Computed values

## GeSe2 (Fdd2), Na in an interstitial position (Na_{i})
r2SCAN, against HSE06's band edges results
remark: relaxed again to a volume 10% larger than its try's
defect donor level below the conduction band edge: 0.51 eV
energy separation between the deepest defect level and the nearest band edge: 0.51 eV

## GeSi7 (P-43m)
r2SCANh results
atomic volume: 20.4 Å3/atom

## Mn10Sn3Ge3 (P-62m), (10-12) surface
r²SCAN results
workfunction: 4.28 eV

## Sr4Mg3BeCo4(PO4)8 (P1)
r2SCAN+U results
B0: 90 GPa